Calculated properties

DFT-HSE06 run on double perovskite Sr2CoNbO6 (No. 225) (remark: doubtful: it includes the strain energy of another functional's geometry) finished: ΔHf = -2.67 eV per atom
SevenNet-0 (machine-learned potential) run on PuCl3 (P63/m) finished: ΔHf = -2.08 eV per atom [experiment: formation enthalpy = -959.8 kJ/mol (298 K)]
DFT-r2SCAN run on Ba3MnBi2O9 (P-3m1) finished: ΔHf = -2.15 eV per atom
BEEF-vdW run on Hf4RuN4 (No. 87) finished: ΔHf = -1.26 eV per atom
PET-OMat-S (machine-learned potential) run on AuInS2 (Pna21) finished: ΔHf = -0.36 eV per atom
DFT-PBEsol run on TaVIr6 (No. 187) finished: ΔHf = -0.57 eV per atom
DFT-r2SCAN run on NiNb2O6 (Cmmm) (remark: not the ground state) finished: ΔHf = -2.54 eV per atom
DFT-PBEsol run on alpha-B2O3, starting from the P3121 structure finished: ΔHf = -2.45 eV per atom [experiment: formation enthalpy = -1272.8 kJ/mol (hexagonal, 298 K)]
LAK run on Ag2ScGaS4 (No. 121) (remark: doubtful: it includes the strain energy of another functional's geometry) finished: ΔHf = -1.03 eV per atom
DFT-r2SCAN run on LiVPtCd (No. 216) finished: ΔHf = -0.24 eV per atom
DFT-HSE06 run on Sc3Rh2Pt (No. 123) finished: ΔHf = -1.30 eV per atom
HSE06+D3(BJ) run on SnPt3Te8 (P-3m1) (remark: doubtful: it includes the strain energy of another functional's geometry) finished: ΔHf = -0.41 eV per atom
DFT-PBEsol run on Fe2ZrSn2 (I4/mmm) finished: ΔHf = 0.01 eV per atom
r²SCAN+SOC run on Rh2Cu3Pt3 (No. 21) finished: ΔHf = -0.05 eV per atom
PET-OMat-S (machine-learned potential) run on SrNiGe3 (No. 107) finished: ΔHf = -0.46 eV per atom
r²SCAN-L run on NiFe2TiO6 (R3) (remark: doubtful: it includes the strain energy of another functional's geometry) finished: ΔHf = -1.77 eV per atom
MACE-MPA-0 (machine-learned potential) run on ordered Fe3Sn0.5Ge0.5 (No. 123) finished: ΔHf = 0.02 eV per atom
DFT (LDA) run on Nb2Pt3 (Immm) (remark: doubtful: it includes the strain energy of another functional's geometry) finished: ΔHf = -0.69 eV per atom
DFT-r2SCAN run on Y2Nb3FeGe4 (No. 21) finished: ΔHf = -0.59 eV per atom
optB88-vdW run on CoAg (No. 11) (remark: doubtful: it includes the strain energy of another functional's geometry) finished: ΔHf = 0.38 eV per atom
DFT-HSE06 run on SrCu4Sn2 (No. 140) finished: ΔHf = -0.28 eV per atom
DFT-PBEsol run on SnSi4C5 (R3m) finished: ΔHf = 0.04 eV per atom
DFT-r2SCAN run on VRhTe (No. 216) finished: ΔHf = -0.33 eV per atom
DFT-HSE06 run on Ba2PtCu (No. 11) finished: ΔHf = -0.48 eV per atom
DFT-HSE06 run on CaMgCu2As2 (P-3m1) (remark: doubtful: it includes the strain energy of another functional's geometry) finished: ΔHf = -0.70 eV per atom
DFT-PBEsol run on ordered In0.25Ga0.5Al0.25P (No. 111) finished: ΔHf = -0.38 eV per atom
rMS-RPBEl run on Ba2Se3 (No. 2) finished: ΔHf = -1.65 eV per atom
DFT-HSE06 run on CuIn3Sb2Te2 (No. 115) (remark: doubtful: it includes the strain energy of another functional's geometry) finished: ΔHf = -0.32 eV per atom
DFT-r2SCAN run on Ru2CoNi4 (No. 44) (remark: doubtful) finished: ΔHf = 0.14 eV per atom
PET-OMAD-S+D3(BJ) (machine-learned potential) run on InGa6P3As4 (No. 160) finished: ΔHf = -0.27 eV per atom
DFT (LDA) run on Sc5AsS4 (Immm) (remark: doubtful: it includes the strain energy of another functional's geometry) finished: ΔHf = -1.99 eV per atom
optB86b-vdW run on Ba2TaGeO6 (No. 123) (remark: doubtful: it includes the strain energy of another functional's geometry) finished: ΔHf = -2.84 eV per atom